Simulation summary

| Formula | Space group | System | Method | Remark | Result |
|---|---|---|---|---|---|
| (2×1)-reconstructed Si(100) surface with each dimer capped by one OH and one H and all OH on the same side of the row | - | band of the bend of OH bonded to Hf and Si (one mode per cell) at the reacting site after the step O-H* + HfCl4 → O-HfCl3* + HCl, 1.2 nm² per periodic cell | rev-vdW-DF2 | not checked against measurements; the product may have lower forms | per-cell infrared absorption intensity for light polarized normal to the surface 61 km/mol |
| diamond-cubic Ge | Fd-3m | vacancy of Ge next to a vacancy of Ge, at the measured lattice, charge -1, spin 1/2, about Cs symmetry, nucleus: Ge with 3 Ge at 2.48 to 2.50 Å, with the most spin, mean of 2 alike | HSE06 | this charge is never the stable one; may be spin-contaminated; the isotropic part lacks core polarization | ⁷³Ge isotropic HF parameter a -177 MHz; anisotropic ⁷³Ge hyperfine coupling constant b (A∥ = a + 2b) -9.26 MHz |
| interstitial N at the coincidence interface of Al3Sc(111) with Si-terminated 3C-SiC(111) | - | one solute atom per 1.16 nm², matched at 4:13 surface cells, rotated by 13.9°, SiC strained by 4.1% and 4.1% | RPBE | the same calculation in r2SCAN missed its lab check; an idealized interface, with no sites tried inside the SiC; the conductor would break within itself first; includes a transfer of charge that parted faces wouldn't have | Rice-Wang change in cleavage work per impurity atom (negative when embrittling), impurity left on the SiC side of the cleaved interface 1.00 eV |
| amorphous oxide with a metal composition of In:Ga:Zn = 4:2:3 | - | 10 non-hydroxyl O atoms (those within 4 Å of the defect) at interstitial H (charge -1; as a hydroxyl; nearest metals Zn at 2.4 Å, In at 2.6 Å, In at 2.6 Å, In at 3.0 Å and In at 3.0 Å) | r2SCAN | not checked against measurements; a learned potential made the glass; it may ionize in a larger cell; metals trap two of the electrons, and in HSE06 such forms are almost never as stable as charge +1; includes a lasting rearrangement of the glass; without the cell's charged background, about 0.2 eV higher per unit of positive charge | mean O 1s ΔBE (initial state, same atoms, defective minus defect-free) -0.17 eV |
| Si vacancy near the interface of SiO2 on 4H-SiC(11-20) | - | site coordinated to 4 C in the 4H-SiC layer, at a distance of 5.3 Å from interface 2 | HSE06 | one site in one model; the defect moves or rebonds away from this site; this method missed its lab check | Fermi contact term of the C-13 hyperfine interaction on the highest-spin-density atom, charge state 0 62.1 MHz |
| wurtzite AlN with Nd on 16.7% of the cation sites | - | stress-free, one quasi-random Al40Nd8N48 cell | PBEsol | - | longitudinal bulk acoustic wave velocity along the c axis, open circuit 8.41 km s⁻¹ |
| ferroelectric orthorhombic zirconia | - | Ag on the Zr site (AgZr) | HSE06 | - | minimum Ag–O interatomic distance in charge state +1 1.99 Å; displacement of Ag from the lattice site in charge state +1 0.25 Å; minimum Ag–O interatomic distance in charge state 0 2.00 Å; displacement of Ag from the lattice site in charge state 0 0.28 Å; minimum Ag–O interatomic distance in charge state -1 1.99 Å; displacement of Ag from the lattice site in charge state -1 0.24 Å |
| interstitial O in amorphous InGaZnO4 of low density (4.75 g/cm³) | - | at a site where it rests at charge 0 as a peroxide ion, with O bonded to Ga at 1.91 Å, In at 2.21 Å, and O bonded to Zn at 2.06 Å, In at 2.22 Å | HSE06 | a learned potential made the glass; not checked against measurements, and a related check on crystals missed; one site in one model | (-2/0) defect level above the top of the valence band 1.13 eV |
| fluorinated α-Al2O3(0001), with 15.3 F per nm² | - | ligand transfer F* + BBr3 → Br* + BFBr2, which hands Br to a top Al atom (originally bonded to 3 O and 3 F), 1.37 nm² cell | transition-state theory on ωB97M-V//r²SCAN+rVV10 | r2SCAN+rVV10 missed its lab check on barriers; a surface atom is also pulled from its site | log10 of the rate per empty site in s⁻¹ for gas-phase reactant at 1 Torr crossing the barrier at 150 °C -26.9; log10 of the rate per empty site in s⁻¹ for gas-phase reactant at 1 Torr crossing the barrier at 250 °C -21.6; log10 of the rate per empty site in s⁻¹ for gas-phase reactant at 1 Torr crossing the barrier at 350 °C -17.9; lg(k/s⁻¹) at 150 °C, reactant already adsorbed -19.0; lg(k/s⁻¹) at 250 °C, reactant already adsorbed -13.0; lg(k/s⁻¹) at 350 °C, reactant already adsorbed -8.9 |
| a-MoO3 with 4.1 OH/nm² (Mo native oxide model) | - | reaction O-H* + hexyne → O-(hexyne·H)* (hexyne = 3-hexyne), 1.46 nm² periodic slab, gas held at 10 Pa | transition-state theory on HSE06-D3(BJ)//r²SCAN+rVV10 | r2SCAN+rVV10 missed its lab check on sticking probabilities; a structure isn't fully relaxed; one patch of a glass that a learned potential made; the product can fall back, so it assumes a further step that takes 1 s | log10 of the site-normalised net rate (s⁻¹) at 150 °C, parallel reactions not considered -4.1; log10 of the site-normalised net rate (s⁻¹) at 250 °C, parallel reactions not considered -3.5; log10 of the site-normalised net rate (s⁻¹) at 350 °C, parallel reactions not considered -3.0; log10 of the site-normalised net rate (s⁻¹) at 450 °C, parallel reactions not considered -3.4 |
| vitreous Ga2O3 | - | one He atom | PBE0-D3(BJ) on r²SCAN+rVV10 geometries | not checked against measurements; a learned potential made the glass | median activation energy of permeability for 5 model cells (peak of the lowest-barrier path across the glass, gas-phase reference) 1.46 eV; median percolation barrier for diffusion through 5 glass cells, each measured from its deepest site 1.38 eV |
| an isolated pair of neutral N and Zr atoms | - | lowest electronic state found, classical scattering by the repulsive part of the potential, N striking Zr at rest, by laboratory energy | scalar-relativistic r²SCAN | not checked against measurements | nuclear stopping cross section at 115 eV 66.5 eV Å²; nuclear stopping cross section at 346 eV 122 eV Å²; nuclear stopping cross section at 1154 eV 194 eV Å²; nuclear stopping cross section at 3461 eV 257 eV Å² |
| TiN | Fm-3m | Pt migration by the vacancy mechanism, on N's site, paired with a vacancy of N, rich limits set by the pure elements or spontaneous vacancies, ignoring other compounds | RPBE on r²SCAN geometries | the same calculation in r2SCAN missed its lab check; diffusion in real samples may be far faster | Q with thermal equilibrium vacancies (Ti-rich limit) 3.03 eV; Q with thermal equilibrium vacancies (N-rich limit) 4.79 eV |
| P63mc GaN containing 1.2×10²¹ cm⁻³ of Ge_N substitutional defects (2.78% of N sites) | - | neutral dopants in a periodic supercell, undoped r2SCAN lattice parameters, without SOC | LAK on r²SCAN geometries | not checked against measurements; the valence band edge is ill-defined | calculated mean energy of the lowest majority-spin impurity band in the gap (above the valence band edge) 0.50 eV; calculated bottom of the lowest majority-spin impurity band in the gap (above the valence band edge) 0.28 eV; calculated top of the lowest majority-spin impurity band in the gap (above the valence band edge) 0.69 eV; occupancy of the lowest majority-spin impurity band in the band gap 100 %; share on Ge of the lowest majority-spin impurity band in the gap 30 %; share on Ge's neighbors of the lowest majority-spin impurity band in the gap 26 % |
| wurtzite-structure Al0.83Sc0.17N with 4.17% of its cation sites occupied by La | - | fully relaxed, single Al38Sc8La2N48 SQS, single domain | HSE06 | not checked against measurements | piezoelectric tensor element e33 1.82 C/m2; piezoelectric tensor element e31 -0.65 C/m2; piezoelectric tensor element e15 -0.37 C/m2; e31,f -1.44 C/m2 |
| L12 Al3Sc(111) / 11 atomic planes of Ta-terminated rock-salt TaN(111) / L12 Al3Sc(111) junction | - | stack listed bottom to top, 4:13:4 surface unit cells, maximum strain 2.1%, twist between close-packed rows of successive crystals 14° then 14°, leads twinned | LAK + Landauer transport | the same calculation in r2SCAN missed its lab check on sharp joins of pure metals; an idealized interface | AR 4.46 fΩ m²; mean electron reflection probability 70.7 %; Landauer conductance per unit area 0.1585 ×10¹⁵ S/m² |
| elementary step BOH* + * → OH* + B* on Ru(0001) | - | - | rev-vdW-DF2 | this method missed its lab check | energy barrier for the surface reaction from the adsorbed initial state 1.85 eV |
| AuPb2 | I4/mcm, tetragonal | crystal structure from r2SCAN | PBEsol | - | Sharvin conductance per unit area through the (001) plane 0.463 ×10¹⁵ S/m²; Sharvin conductance per unit area through the (100) plane 0.496 ×10¹⁵ S/m²; Sharvin conductance per unit area through the (110) plane 0.515 ×10¹⁵ S/m²; Sharvin conductance per unit area through the (101) plane 0.475 ×10¹⁵ S/m²; Sharvin conductance per unit area through the (111) plane 0.493 ×10¹⁵ S/m² |
| AlN(0001) with 75% of the surface Al atoms bearing NH2 and 25% bearing NH3 | - | dicarbonyl(methylcyclopentadienyl)(nitrosyl)molybdenum adsorbed, in-plane cell area 1.00 nm² | transition-state theory on rev-vdW-DF2//r²SCAN+rVV10 | not checked against measurements; the polar slab has an unscreened field | log10 of the molecular desorption rate constant in s⁻¹ at 150 °C 11.9 |
| SiH3(NiPr2) on hydroxylated monoclinic HfO2(-111) with 2.3 terminal and 2.3 bridging OH per nm² | - | associative (non-dissociative) adsorption at 0.76 nm⁻² | rev-vdW-DF2//r²SCAN+rVV10 | not checked against measurements | adsorption energy (negative if bound) -0.75 eV |
| Al0.75Sc0.25N:Ga (16.7 cat%), layered hexagonal structure with the layers fixed flat | - | Al28Sc12Ga8N48 SQS supercell, one configuration, coherent with wurtzite (0001) at -3% biaxial strain | LDA | not checked against measurements | a-axis length 3.111 Å; unit-cell dimension along the c axis 4.689 Å |
| a vacancy of O at the 180° domain wall on (100) in tetragonal PbTiO3 | - | with a and b clamped to SrTiO3, charge +2, defect at (0, 0.5, 0.5) of the non-polar parent's cell, one defect per 65 Å² of wall, wall moving held flat | LDA on r²SCAN+rVV10 geometries | not checked against measurements; may not be converged with the cell's length | domain-wall motion barrier without the defect, for the same wall area 0.360 eV |
| aqueous conversion of [In(NH3)3(H2O)3]³⁺ (octahedral, singlet) to [In(NH3)3(H2O)2]³⁺ (trigonal bipyramidal, singlet) | - | water in the balanced reaction taken as liquid | r²SCAN-D4/SMD//B3LYP-D4 with no outer waters | not checked against measurements | standard Gibbs energy change at 25 °C 24.8 kJ mol⁻¹ |
| amorphous oxide with a metal composition of In:Ga:Zn = 1:3:2 | - | 14 O atoms (those within 4 Å of the defect) at an O vacancy (charge 0; the missing O was bonded to 1 In and 2 Ga; nearest metals Ga at 1.5 Å, Ga at 1.6 Å, In at 2.7 Å, Zn at 3.3 Å and In at 3.5 Å) | r2SCAN | not checked against measurements; a learned potential made the glass | mean O 1s ΔBE (initial state, same atoms, defective minus defect-free) -0.08 eV |
| copper dialuminide (CuAl2) | I4/mcm, tetragonal | dissolved Cr, chemical-potential range limited by precipitation of the pure elements or by vacancies forming spontaneously, without other compounds as competing phases | r2SCAN | this method missed its lab check; this route is in doubt | equilibrium E_a for Al-vacancy-assisted diffusion from the ground-state site, Cu-rich 1.70 eV; equilibrium activation energy Q for diffusion via Al vacancies in the Al-rich limit, measured from its lowest-energy site 1.94 eV |
| loss of neutral O2CH from gas-phase Ni(O2CH)⁺ to give Ni⁺ | - | - | ωB97M-V//ωB97X-D3(BJ) | not checked against measurements | dissociation energy at 0 K 3.40 eV |
| NH3_ads + O_ads → NH2_ads + OH_ads over PtSi(011) with Si termination (cell axes b < a < c) | - | - | harmonic transition-state theory on optB88-vdW//rev-vdW-DF2 | the same calculation in rev-vdW-DF2 missed its lab check on barriers; no saddle, as the path falls straight to the products | log10(k_rev/s⁻¹) at 300 °C, per site at unit coverages 2.7 |
| zincblende Si0.5Ge0.5 | - | B on the Si site next to the Si vacancy (BSi–VSi), an ordered alloy, charge -1, spin 1, about Cs symmetry, nucleus: Si with 4 Ge at 2.40 to 2.41 Å, 6.19 Å from the atom with the most spin, mean of 2 alike | HSE06 | the isotropic part lacks core polarization | A_iso(²⁹Si) -5.27 MHz; anisotropic ²⁹Si hyperfine constant b (A∥ = a + 2b) -1.12 MHz |
| amorphous oxide with a metal composition of In:Ga:Zn = 2:2:1 | - | O atom (bonded to 2 In and 1 Ga at 1.88 to 2.06 Å), no defects, quench #5 | HSE06 on r²SCAN geometries | such values missed their lab check; a learned potential made the glass | ¹⁷O C_Q 5.88 MHz |
| nitrogen incorporated in place of oxygen in an amorphous oxide of In, Ga and Zn in the atomic ratio 1:4:1 | - | on a host O site, original nearest neighbours Ga (1.82 Å), Ga (1.83 Å) and Zn (2.02 Å) | r2SCAN | a learned potential made the glass; not checked against measurements, and a related check on crystals missed; the RPA puts such levels lower in energy; one site in one model; includes a lasting rearrangement of the glass; in a larger cell the conduction band may take its electrons | (-1/+1) defect level below the bottom of the conduction band 0.72 eV |
| gaseous 1,3-C4H6 | - | name: 1,3-butadiene | CCSD(T)//ωB97X-D3(BJ) | - | vertical ionization energy 9.28 eV; adiabatic ionization energy (AIE) 9.03 eV |
| electron-induced dipolar dissociation of gaseous VF4 into F⁻ and VF3⁺ | - | - | B2GP-PLYP-D3(BJ)//ωB97X-D3(BJ) | not checked against measurements; a structure keeps a stray imaginary mode | reaction threshold energy from thermochemistry at 0 K 11.31 eV |